Computed values

hexagonal NbB₂(10-11) on top of high-temperature BaSiO₃(001) was studied in r2SCAN+rVV10, where its shortest film–substrate distance equals 2.26 Å and its interface dipole equals 2.94 eV.

tetragonal Pt₂Si(100) on top of trigonal BaMg₂P₂(0001) was studied in r2SCAN+rVV10, where its shortest film–substrate distance equals 2.50 Å and its interface dipole equals 2.36 eV.

P-3m1 Ti2O(01-11) on Pmc21 AlGaN2(010) [wurtzite (10-10)] was studied in r2SCAN+rVV10, where its shortest film–substrate distance equals 1.99 Å and its interface dipole equals -0.494 eV.

anti-ThCr2Si2-type La₂BiO₂(101) on top of rhombohedral RbLaO₂(10-14), fit 2 was studied in r2SCAN+rVV10, where its shortest film–substrate distance equals 2.38 Å and its interface dipole equals 1.79 eV.

Within r2SCAN+rVV10, monoclinic Nb₆C₅(11-1) on top of trigonal SrSb₂O₆(11-20) is found to have a shortest film–substrate distance of 2.05 Å and an interface dipole of -1.09 eV.

Fd-3m C(110) on P3221 SiO2(01-11) was studied in r2SCAN+rVV10, where its shortest film–substrate distance equals 1.40 Å.

CrB-type TaB(010) on top of inverse perovskite Ti₃AlN(100) was studied in r2SCAN+rVV10, where its shortest film–substrate distance equals 2.35 Å.

Pbcn W2C(010) on Imm2 SrSi6N8(010) was studied in r2SCAN+rVV10, where its shortest film–substrate distance equals 1.91 Å.

rhombohedral NaNO₃(0001) on top of cubic Si(111) was studied in r2SCAN+rVV10, where its shortest film–substrate distance equals 1.57 Å.

body-centered cubic V(100) on top of orthorhombic Ba₂In₂O₅(100) was studied in r2SCAN+rVV10, where its shortest film–substrate distance equals 1.98 Å.

C49 HfGe₂(021) on top of rhombohedral NaTmS₂(10-14) was studied in r2SCAN+rVV10, where its shortest film–substrate distance equals 2.61 Å and its interface dipole equals 0.711 eV.

P213 CoSi(100) on P42/mcm AgTaF6(001) was studied in r2SCAN+rVV10, where its shortest film–substrate distance equals 2.17 Å and its interface dipole equals -0.306 eV.

Within r2SCAN+rVV10, face-centered cubic Au(110) on top of eulytine-type Bi₄Ge₃O₁₂(110), fit 3 is found to have a shortest film–substrate distance of 2.14 Å and an interface dipole of -0.414 eV.

Within r2SCAN+rVV10, CrB-type TaB(010) on top of cubic NbRuSb(110) is found to have a shortest film–substrate distance of 2.53 Å and an interface dipole of 0.449 eV.

P63/mmc Re(0001) on P63/mmc GaSe(0001) was studied in r2SCAN+rVV10, where its shortest film–substrate distance equals 2.61 Å and its interface dipole equals 0.640 eV.

Within r2SCAN+rVV10, 3C-Ag(100) on top of tetragonal Cu₂ZnGeSe₄(001) is found to have a shortest film–substrate distance of 2.66 Å and an interface dipole of -0.0759 eV.